{"compound": "HfZrO4", "space_group": "P21", "system": "C on Hf's site, an ordered alloy", "method": "r2SCAN", "remark": "this charge state isn't settled", "net atomic charge of C from Bader analysis, defect charge state +4 [e]": 2.32}